## CoCp(CO)2 adsorbed on fluorinated monoclinic ZrO2(-111), with 18.0 F per nm², adsorbed as the whole molecule, 0.75 per square nanometre
r2SCAN+rVV10 results
remark: the surface is metastable, as it has a lower form; a bond of the surface opens
shortest O(adsorbate)-Zr(surface) bond length: 2.39 angstrom
largest change in cobalt-carbon bond length on adsorption: -0.041 angstrom
largest change in carbon-oxygen bond length on adsorption: 0.026 angstrom
maximum change in C–C bond length upon adsorption: 0.015 angstrom

## 3-atom Sb cluster on the bare TiC(100) surface, non-reacted adsorption configuration
RPBE results
remark: the same calculation in r2SCAN+rVV10 missed its lab check
energy difference between heaped or upright and flat-lying structures (former minus latter): 1.10 eV

## polar orthorhombic (Pca21) ZrO₂ with In on 6.25% of the cation sites and compensating vacancies on 1.56% of the O sites, Zr₃₀In₂O₆₃ SQS supercell, one configuration, matched to the polar phase's (001) plane at -2% biaxial strain, own lowest-energy orientation
PBEsol results
remark: not checked against measurements
calculated band gap (counting any defect levels): 3.42 eV

## ferroelectric orthorhombic hafnium dioxide, (C_{O}–C_{O}) defect complex, charge -1, spin 1/2, on the O site with 4 Hf at a mean 2.18 Å and the O site with 4 Hf at a mean 2.18 Å, about C1 symmetry, nucleus: Hf with 5 O at 2.07 to 2.22 Å and 2 C at 2.14 to 2.18 Å, 2.18 Å from the atom with the most spin
PBEsol on HSE06 geometries results
remark: the electron may be partly the host's own
atomic spin population (Voronoi partitioning): -0.003 electrons

## In-Ga-O in the amorphous phase (In:Ga at. ratio 1:5), In atom (bonded to 4 O; to 5 O without the defect; 3.83 Å from the defect) at an O vacancy holding one H (charge +1; as H on metal; the missing O was bonded to 3 Ga; nearest metals Ga at 1.9 Å, Ga at 2.1 Å, Ga at 2.4 Å, Ga at 3.4 Å and Ga at 3.6 Å)
HSE06 on r2SCAN geometries results
remark: such values missed their lab check, which had only other elements; a learned potential made the glass; includes a lasting rearrangement of the glass; the sign means little, as η is near 1
QCC C_Q for In-115: -352 MHz

## amorphous In-Ga-Zn oxide (In:Ga:Zn = 1:2:1), O atom (bonded to 1 In, 1 Ga and 1 Zn; 2.67 Å from the defect) at an O vacancy holding two H (charge +2; as one H on metal and a hydroxyl; the missing O was bonded to 2 Ga and 1 Zn; nearest metals Ga at 1.7 Å, Zn at 2.1 Å, Ga at 2.9 Å, Ga at 3.1 Å and Zn at 3.3 Å)
r²SCAN results
remark: such values missed their lab check; a learned potential made the glass; includes a lasting rearrangement of the glass
¹⁷O NMR quadrupolar coupling parameter C_Q: 5.65 MHz
EFG asymmetry parameter η: 0.31

## clean GaAs(110), reaction SbH3(g) → SbH2* + H* (dissociative adsorption; SbH2 goes to the Ga atom and H to the As atom) at two bonded surface atoms (bare Ga and bare As), 1.35 nm² cell
r2SCAN+rVV10 results
remark: not checked against measurements
precursor-state adsorption energy before reaction (negative = bound): -0.67 eV
energy of reaction, from isolated reactants to product: -0.40 eV
reaction energy for the lowest-energy site found, from separated reactants to product: -1.04 eV

## diffusion of the pair of substitutional S and a vacancy on Sc sites along the Σ5 (210)[001] symmetric tilt grain boundary in L12 Al3Sc
PBEsol results
remark: not checked against measurements; a path might leave an antisite behind; may depend on the cell's width; a lower path may exist
diffusion barrier along [001]: 1.63 eV
excess migration barrier over bulk for the easiest direction: -1.26 eV
migration barrier in the easiest direction minus the bulk's, plus the segregation energy: -2.57 eV

## N on Si's site with added H near the interface of HfO2 on Si(001), 2.1 Å into the Si from interface 1, the upper (001) face of Si against HfO2
r²SCAN results
remark: one site in one model; this method missed its lab check
length of the Si-H bond, charge 0: 1.490 angstrom
harmonic Si-H stretch wavenumber, charge state 0: 2121 cm^-1
anharmonic Si–H stretching frequency, charge state 0: 2029 cm^-1
Si-D stretch frequency in the harmonic approximation, charge state 0: 1526 cm^-1
anharmonic ν(Si-D), q = 0: 1478 cm^-1

## bimolecular metathesis of gaseous SiH₂(CH₃)(N(CH₃)₂) and Al(CH₃)₃ to gaseous SiH(CH₃)₂(N(CH₃)₂) and AlH(CH₃)₂
PW6B95-D3(BJ)//ωB97X-D3(BJ) results
remark: not checked against measurements
ΔrH(298 K): -2.2 kJ mol⁻¹

## zinc-blende aluminium arsenide (F4̄3m, #216), (Te_{As}–Si_{Al}) defect complex, defect charge of 0
r²SCAN results
remark: such values missed their lab check; one k-point can split like atoms by about 0.3 eV
ΔEB(As 3d) relative to the perfect crystal (initial state, mean of 3 atoms 2.6 Å from the defect centre): 0.16 eV
ΔEB(As 3d) relative to the perfect crystal (initial state, mean of 3 atoms 5.0 Å from the defect centre): -0.08 eV
initial-state shift in As 3d core-electron binding energy (ΔCEBE) from its perfect-crystal value, for a single atom 6.4 Å from the defect center: -0.11 eV

## thermal ALD of MoSi2 on Mo/Si-terminated tetragonal MoSi2(110) from Mo(N(CH3)2)4, then SiH2I2, doses: 10 Pa for 2 s then 100 Pa for 10 s, with 5 s purges
a mean-field microkinetic model on optB88-vdW//rev-vdW-DF2 (worse than guessing on published processes) results
remark: this model missed its lab check; growth from the precursor alone may be false; the model has no sink for the precursor's carbon, so any that stays limits growth; some by-products' volatility is assumed; saturation is unsure, as dense layers rebuild the surface; no growth of MoSi2, with solid SiC favoured; that may be false, as this functional puts deposition too far uphill
net per-cycle Mo growth at 100 °C: 0.00 atoms/nm²
net per-cycle Si growth at 100 °C: 0.00 atoms/nm²

## an O vacancy near the interface of HfSiO4 on Si(001), 0.7 Å into the amorphous HfSiO4 from interface 2, the lower (001) face of Si against HfSiO4, at a site bonded to 2 Hf + 1 Si
HSE06 results
remark: one site in one model; a metastable level; not converged with the cell's size; a lower structure may be missing; this method missed its lab check
thermodynamic charge-state transition energy (+2/+1) from the top of the silicon valence band: 0.15 eV
trap level depth Ec − Et for the +2/+1 transition, relative to Ec of silicon: 0.98 eV
ε(+2/+1) − E_VBM, a-HfSiO₄: 3.47 eV
separation between the amorphous HfSiO₄ conduction-band edge and the +2/+1 trap level, EC − Et: 2.43 eV

## Al₂O₃/GaN(0001) with N_O near the interface, z = 1.1 Å into the a-Al₂O₃ from interface 1, GaN Ga face (0001) against amorphous Al₂O₃, coordinated by 2 Al and 1 Ga
HISS results
remark: one site in one model; the glass itself may hold the carrier; includes a wider rearrangement of the stack; not converged with the cell's size; its depth differs with its charge; the same calculation in HSE06 missed its lab check
Fermi level position above the GaN VBM where the stable charge state changes between +3 and +2: 0.33 eV

## cubic Y2O3 (Ia-3), N on O's site next to interstitial H, charge 0, C1 symmetry, local vibrational mode: the 3rd highest of 3, a bend or wag of H across its bond to N
r²SCAN results
fractional contribution of the defect's hydrogen atom to the kinetic energy of the mode: 0.91
fractional contribution of the defect's nitrogen atom to the kinetic energy of the mode: 0.04
angular deviation from ⟨110⟩ of the motion of the hydrogen atom in the defect: 2 °

## α-cristobalite SiO₂(101) surface with 4.9 single silanol groups/nm², reaction O-SiH2(SiH3)* + NH3 → O-SiH2(NH2)* + SiH4 (co-reactant's ligand exchange; following O-H* + Si3H8 → O-SiH2(SiH3)* + SiH4; the grafted Si is bonded to one O of the surface), computational cell spanning 1.63 nm^2
r2SCAN+rVV10 results
TS bond length of the new H-Si bond: 2.55 angstrom
TS bond length of the new Si-N bond: 1.85 angstrom
TS bond length of the scissile N-H bond: 1.04 angstrom
Si-Si distance at the transition state (a bond that the reaction breaks): 3.16 Å

## diamond cubic elemental silicon, (Niᵢ–S_{Si}) defect complex, charge +2, atom: Si with 3 Si at 2.35 to 2.36 Å and 1 S at 2.36 Å, 2.4 Å from the defect
HSE06 ΔSCF on r2SCAN geometries results
remark: such values missed their lab check; one k-point can split like atoms by about 0.3 eV; the frozen core may make Si's shifts 10 to 20% too large
ΔBE(Si 2p) vs. defect-free bulk: 1.55 eV

## Pb-doped InSb (F-43m, 4.5×10²⁰ cm⁻³, 3.12% of In sites substituted), neutral dopants in a periodic supercell, lattice constants fixed at the undoped r2SCAN+rVV10 values, without SOC
TASK on r2SCAN geometries results
remark: not checked against measurements; its carriers are neither clearly free nor bound
M_tot per dopant: 0.66 Bohr magnetons
Pb local moment: 0.07 Bohr magnetons
magnetic moment on the ligands of Pb: 0.36 Bohr magnetons

## amorphous 1:3:2 indium-gallium-zinc oxide, mean spectrum of 8 random O atoms, non-defective cell, melt-quench realization 7, spectrum broadened by 1 eV, photon energies calibrated using the experimental ZnO peak
r2SCAN with a full core hole results
remark: such values missed their lab check; a learned potential made the glass
E_onset (O K-edge, σ = 0.25 Mb): 532.57 eV
intensity-weighted mean energy of the O K-edge absorption (528–548 eV): 538.76 eV
O K-edge XAS peak position (1st of 2 peaks): 534.8 eV
absorption peak position E_peak at the O K edge (peak 2 of 2): 537.7 eV

## GaF₃(011̄2) with a single extra GaF₃ formula unit, ligand transfer F* + Hhfac → hfac* + HF, which hands hfac to the added Ga atom (originally bonded to 6 F), in-plane supercell area: 2.01 nm2
transition-state theory on HSE06-D3(BJ)//r2SCAN+rVV10 results
remark: r2SCAN+rVV10 missed its lab check on barriers; a bond has opened before the start, over an unknown barrier; a lower path may exist; a surface atom is also pulled from its site; the barrier may be largely the molecule's release from another site
log10 k (k in s⁻¹) at 150 °C, starting from the adsorbed state: 7.2
log10 k (k in s⁻¹) at 250 °C, starting from the adsorbed state: 8.5
log10 k (k in s⁻¹) at 350 °C, starting from the adsorbed state: 9.4

## w-aluminium nitride, (v_{N}–Hf_{Al}) defect complex, spin magnetic moments of 1 and 2 μB in charge states +1 and 0, respectively
HISS results
remark: such barriers missed their lab check, and real ones can be far lower
classical activation energy for electron capture at charge +1, from the CC diagram: 1.42 eV
Marcus electron-capture barrier, q = +1: 1.25 eV

## gaseous Ru(CO)4(NCMe), name: (acetonitrile)tetracarbonylruthenium
r2SCAN-D4//ωB97X-D3(BJ) results
remark: not checked against measurements; the ion may have a lower form
AEA to a weakly bound anionic complex of fragments: 1.61 eV

## elementary reaction SiH₃Cl* → SiH₂Cl* + H* on the Si-terminated (111) surface of C54-phase TiSi₂ at a preadsorbed I coverage of 5.9 nm⁻², periodic surface cell of 1.36 square nanometres
r2SCAN+rVV10//rev-vdW-DF2 results
remark: the same calculation in rev-vdW-DF2 missed its lab check on clean surfaces' barriers; the layer has a lower arrangement that the search missed; the saddle has no imaginary mode on a rigid slab; the surface itself rearranges; the layer rearranges into a higher form than its reference, and a lower one may exist; any barrier to entering the layer is left out
apparent activation barrier, referenced to the gas-phase reactant: 0.16 eV

## gaseous HfO(OH), name: hydroxooxohafnium
binary-encounter-Bethe (BEB) theory on G0W0 levels//ωB97X-D3(BJ) results
remark: not checked against measurements
peak electron-impact TICS: 8.96 Å²
electron energy at the ionization cross section maximum: 76 eV

## beta-Si3N4 (P63/m), Al on Si's site next to Si on N's site, on the N site with 3 Si neighbours at a mean 1.73 Å, net spin 0 μB at charge 0 and 1 μB at charge -1, in a metastable form at charge -1
HSE06 results
remark: one charge is never the lowest (negative U); the pair isn't bound at some charges; other motions may carry the capture; such barriers missed their lab check, and real ones can be far lower
nonradiative hole capture barrier in the Marcus approximation, charge state -1 before capture: 1.76 eV

## tantalum trialuminide (TaAl₃) (I4/mmm, #139), D0₂₂ structure, equibiaxial tension in (110), normal direction relaxed
RPBE results
average in-plane true stress at 12% biaxial strain: 20.7 GPa

## interstitial H in amorphous In-Si-Zn oxide (In:Si:Zn = 3:1:2), mean over sites
HISS + transition-state theory with r2SCAN prefactors results
remark: a learned potential made the glass; not checked against measurements
log10 of the intersite proton jump rate in Hz at 100 °C, lowest-barrier hop between O sites, charge state +1: 4.0
log10 of the intersite proton jump rate in Hz at 250 °C, lowest-barrier hop between O sites, charge state +1: 6.7
log10 of the intersite proton jump rate in Hz at 400 °C, lowest-barrier hop between O sites, charge state +1: 8.2

## perovskite CaTiO₃ with 1 Sc substituting for Ti and 1 H interstitial per 8 formula units, lowest-energy config. found, stress = 0, SG P1, pseudocubic a ≤ b ≤ c
r2SCAN+rVV10 results
remark: not checked against measurements
a: 3.811 angstrom
lattice constant b: 3.837 angstrom
c-axis length: 3.872 angstrom
V/f.u.: 56.60 Å^3
average M–X–M angle between connected octahedra: 152.1 °
maximum absolute deviation of the lattice angles α, β, γ from 90°: 1.3 °

## dissociation of adsorbed SiHCl₃ into adsorbed SiCl₃ and H on the C-covered, Si-terminated Mo₃Si(110) surface (8.9 C nm⁻²), periodic surface cell of 1.35 square nanometres
harmonic transition-state theory on rev-vdW-DF2 results
remark: this method missed its lab check on clean surfaces' barriers; the surface itself rearranges; may include a further rebuilding of the surface; any barrier to entering the layer is left out
log10 of the reactive sticking coefficient at 300 °C, neglecting site blocking by the layer: -4.6

## aqueous-phase scission of the Si-O linkage by HF₂⁻ in the Si(CH₃)(OH)₂-OSiH₃ cluster representing an organosilicate low-κ dielectric, microsolvated by 2 extra waters, 1 mol/L etchant, associative route
r2SCAN-D4/SMD//B3LYP-D4 results
remark: this method missed its lab check
G(reactant complex) − G(separated reactants) at 25 °C: 4.7 kJ mol⁻¹
Gibbs free energy of the first transition state (Si-F bond formation) relative to the separated reactants at 25 °C: 52.4 kJ mol⁻¹
ΔG(separated reactants → intermediate adduct) at 25 °C: 41.2 kJ mol⁻¹
Gibbs free energy of TS2 (Si–O bond cleavage with H transfer) relative to the separated reactants at 25 °C: 48.0 kJ mol⁻¹
free energy of the product complex with respect to the isolated reactants at 25 °C: -0.9 kJ mol⁻¹

## indium gallium zinc oxide (InGaZnO₄) (P2/m, #10), (v_{Ga}–Hf_{In}) defect complex, cations ordered, In site, first shell of 6 O with mean distance 2.19 Å, m_tot = 1 μB at q = +1 and 2 μB at q = 0, metastable (not lowest-energy) state at q = +1
HSE06 results
remark: may be a broken-symmetry spin state; one charge is never the lowest (negative U); the carrier's state changes on the way, so the curve is extrapolated; from an extrapolated curve; such barriers missed their lab check, and real ones can be far lower
classical activation energy for electron capture at charge +1, from the CC diagram: 0.59 eV
Marcus electron-capture barrier, q = +1: 0.75 eV

## gaseous Zr(vinyl)4, name: tetravinylzirconium
binary-encounter-Bethe (BEB) theory on G0W0 levels//ωB97X-D3(BJ) results
remark: not checked against measurements
peak electron-impact TICS: 27.3 Å²
electron energy at the ionization cross section maximum: 68 eV